At the r2SCAN level, hexagonal gadolinium oxide shows a hole effective mass (harmonic mean over directions) of 1.022 m_e and a maximum spin magnetic moment on a single atom of 6.750 μ_B.